Simulation summary

When a short-circuited SrRuO3/PbTiO3/SrRuO3 (001) capacitor with a tetragonal P4mm film and RuO2-terminated electrodes (17 cation planes thick, ending in PbO, at -2% biaxial strain, cubic perovskite SrRuO3 strained to fit the film, abrupt single-domain model, at the interface that the polarization points toward) is calculated with r2SCAN+rVV10 (remark: not checked against measurements), the number of contacts per unit area between film O and electrode Ru atoms is 6.9 per nm², the minimum d(O–Ru) across the interface (film O, electrode Ru) is 2.24 Å, the mean interfacial bond length between film O and electrode Ru is 2.24 Å, the number of contacts per unit area between film Pb and electrode O atoms is 27.7 per nm², the minimum d(Pb–O) across the interface (film Pb, electrode O) is 2.51 Å and the mean interfacial bond length between film Pb and electrode O is 2.51 Å.